Calculated properties

Compound	System	Method	Remark	⁶⁷Zn Fermi contact coupling constant [MHz]	Smallest-magnitude ⁶⁷Zn A-tensor principal component [MHz]	Principal ⁶⁷Zn hyperfine coupling constant of intermediate magnitude [MHz]	⁶⁷Zn hyperfine coupling Azz (largest-magnitude principal value) [MHz]
amorphous In-Ga-Zn oxide (In:Ga:Zn = 2:3:1)	Zn atom (neighbours O at 1.99, 2.00, 2.04, 2.13 and 2.25 Å; nearest metal Ga at 2.66 Å; 4.32 Å from the defect) at an O vacancy holding one H (charge 0; as H on metal; the missing O was bonded to 1 In, 2 Ga and 1 Zn; nearest metals Ga at 1.8 Å, Ga at 2.2 Å, In at 2.4 Å, Zn at 2.9 Å and Ga at 3.6 Å)	LAK on r2SCAN geometries	not checked against measurements; a learned potential made the glass; it may ionize in a larger cell; the isotropic part lacks core polarization; this form is never the stable one in HSE06	62.9	57.0	58.8	72.9
a-In-Zn-O (cation ratio In:Zn = 5:1)	Zn atom (neighbours O at 1.85, 1.86 and 1.94 Å; H at 1.75 Å; nearest metal In at 3.08 Å; 1.75 Å from the defect) at interstitial H (charge 0; as H on metal; nearest metals Zn at 1.8 Å, In at 2.2 Å, In at 2.8 Å, In at 3.0 Å and Zn at 3.1 Å)	HSE06 on r2SCAN geometries	a learned potential made the glass; the structure isn't a minimum in HSE06; the isotropic part lacks core polarization; this form is never the stable one in HSE06	-69.0	-53.9	-66.5	-86.7
InGaZnO₄ (amorphous)	Zn atom (neighbours O at 1.99, 2.00 and 2.00 Å; nearest metal Zn at 2.70 Å; 1.91 Å from the defect) with the most spin in its sphere at an O vacancy holding one H (charge 0; as H on metal; the missing O was bonded to 1 Ga and 3 Zn; nearest metals Zn at 1.7 Å, Zn at 1.9 Å, Ga at 2.1 Å, Zn at 2.2 Å and In at 3.4 Å)	r2SCAN meta-GGA	not checked against measurements; a learned potential made the glass; it may ionize in a larger cell; the isotropic part lacks core polarization; this form is never the stable one in HSE06	385	375	376	404
amorphous In-Ga-Zn-O (In:Ga:Zn = 3:1:2)	Zn atom (neighbours O at 1.95, 1.96 and 1.96 Å; nearest metal Ga at 2.89 Å; 1.72 Å from the defect) at an O vacancy with one H 3.6 Å away (charge 0; as H on metal; the missing O was bonded to 3 In and 1 Ga; the metals nearest to the vacant site are Zn at 1.7 Å, Ga at 1.8 Å, In at 2.5 Å, Zn at 2.9 Å and Zn at 3.5 Å)	LAK on r2SCAN geometries	not checked against measurements; a learned potential made the glass; the isotropic part lacks core polarization; this form is never the stable one in HSE06	152	143	144	170
amorphous In-Ga-Zn oxide (In:Ga:Zn = 3:1:1)	Zn atom (neighbours O at 1.94, 1.99 and 2.00 Å; H at 1.74 Å; nearest metal In at 2.85 Å; 1.74 Å from the defect) at an O vacancy holding one H (charge 0; as H on metal; the missing O was bonded to 2 In and 1 Zn; nearest metals In at 1.9 Å, Zn at 2.0 Å, In at 2.5 Å, Ga at 3.3 Å and In at 3.5 Å)	LAK on r2SCAN geometries	not checked against measurements; a learned potential made the glass; it may ionize in a larger cell; the isotropic part lacks core polarization; this form is never the stable one in HSE06	-13.1	-7.8	-13.8	-17.8